Calculated properties

Within rev-vdW-DF2, CH₃* → CH₂* + H* on Cu(111) (remark: this method missed its lab check) is found to have an activation energy from the adsorbed reactant of 1.39 eV.